Pt migration along the Σ5 (310)[001] symmetric tilt grain boundary in fcc Cu by PBEsol (remark: the same calculation in r2SCAN missed its lab check) → relative energy of substitutional Pt, referenced to the most stable Pt state there 0.00 eV, energy of the Pt–vacancy complex on Cu sites above the most stable Pt configuration there 0.76 eV, relative energy of the Pt interstitial or interstitialcy, referenced to the most stable Pt state there 0.31 eV